DFT results

Formula, Symmetry, System, Theory, Remark, E_vac − E_CBM [eV], experiment
Al5P3Sb2, I-4m2, "(100) face, 8.1 Å film", HSE06+D3(BJ), -, 4.1, -
Ge2BiSbTe5, Cm, "(010) face, 6.1 Å film", LDA, -, 4.0, -
Ge3SSeTe, P3m1, "(11-20) face, 5.9 Å film", HSE06, -, 4.0, -
tetragonal hafnium oxide, -, "(100) face, 5.4 Å film", HSE06@PBE, -, 1.7, HfO2 (phase not stated): electron affinity 2.5 eV
Mo3TlTe3, P63/m, "(0001) face, 9.1 Å film", PBEsol, -, 4.4, -
HfTiO4, -, "(100) film, about 8 Å thick, with S for the outermost O", HSE06, -, 3.9, -
SrCd2As2, P-3m1, "(0001) face, 22.0 Å film", HSEsol, -, 3.6, -
germanium, -, "(111) face, 6.5 Å film, hydrogen-capped", PBEsol, -, 3.9, -
chalcopyrite copper indium telluride, -, "(110) face, 6.7 Å film", PBEsol+D3, -, 4.5, -
YScAlN3, P3m1, "(11-20) face, 6.4 Å film", r2SCAN, -, 1.7, -
beta-lithium gallate, -, "(100) face, 13.5 Å film", LDA, -, 4.1, -
Al3N2P, Imm2, "(100) face, 8.4 Å film", PBE, -, 3.7, -
Li2MnO2F, Cc, "(010) face, 8.7 Å film", MS2, -, 3.6, -
Sc2TiSiO7, Cm, "(010) face, 8.7 Å film", PBEsol, -, 2.5, -
In5Sb4Bi, Imm2, "(100) face, 7.0 Å film", PBEsol, -, 4.4, -
K2MgMnF6, C2/m, "(110) surface, 6.2 Å film", LDA, -, 2.1, -
alpha-quartz silica, -, "(0001) face, 9.1 Å film", WC, -, 4.6, SiO2 (phase not stated): electron affinity 0.9 eV
beta-Ge3N4, P63/m, "(0001) surface, 4.6 Å film", PBE, -, 5.6, -
Al2AsSb, R3m, "(11-20) surface, 10.4 Å film", revTPSS, -, 4.6, -
titanium dioxide, -, "(101)-oriented film, about 10 Å thick", LDA, -, 4.9, -
ReAg2Cl6, R-3, "freestanding sheet, 2 layers", LDA, -, 5.9, -
Mg4GaBi, R-3m, "(11-20) face, 4.7 Å film", PBE, -, 3.0, -
thortveitite (scandium disilicate), -, "(110) face, 5.1 Å film", LDA, -, 3.7, -
Zn3S2Se, P3m1, "(11-20) face, 7.7 Å film", PBEsol, -, 3.7, -
SnSiGe2, R3m, "(11-20) surface, 8.4 Å film, hydrogen-capped", PBE, -, 3.6, -
zinc oxide, -, "(10-10) face, 8.5 Å film", PBEsol, -, 4.8, "electron affinity 4.6 eV (single crystal, (10-10) face, sputtered and annealed, extrapolated to time zero after annealing, ARUPS)"
chromium silicon telluride, R-3, "freestanding sheet, 2 layers", WC, -, 4.6, -
SnPtS2Se2, Pm, "freestanding sheet, 1 layer", LDA, doubtful, 4.8, -
Ca3BN3, P4/mmm, "(110) face, 10.1 Å film", optB88-vdW, -, 1.8, -
α-germanium telluride, -, "(11-20) face, 4.2 Å film", HSE06@PBE, -, 3.8, "GeTe (R3m): electron affinity 4.2 eV (2e+20 carriers per cm³, from Al-Al2O3-GeTe junction, tunnelling)"
ScBiSb2Se2Te4, -, freestanding sheet, PBE, doubtful, 4.6, -
TlInI2, -, sheet, HSE06, doubtful, 2.4, -